First-principles data

| Crystal | Symmetry | Method | Remark | Energy of formation [eV per atom] |
|---|---|---|---|---|
| Mg5S4Se | C2/m | DFT (r2SCAN) | - | -1.64 |
| TaWSe2Te2 | P3m1 | MS-PBEl | doubtful: it includes the strain energy of another functional's geometry | -0.37 |
| orthorhombic GePtS2Se2 | Imm2 | PET-OMat-S (machine-learned potential) | - | -0.32 |
| MgBe3O4 | Cm | DFT (PBEsol) | - | -2.68 |
| hexagonal C2PSTa4 | P-6m2 | hybrid DFT (HSE06) | doubtful: it includes the strain energy of another functional's geometry | -0.86 |
| tetragonal GeRu5Si4 | P4/mmm | hybrid DFT (HSE06) | doubtful: it includes the strain energy of another functional's geometry | -0.75 |
| tetragonal BaCaTe2 | P4/mmm | r2SCAN+SOC | - | -1.93 |
| rhombohedral Ba2GaPt | R3m | SevenNet-l3i5 (machine-learned potential) | - | -0.78 |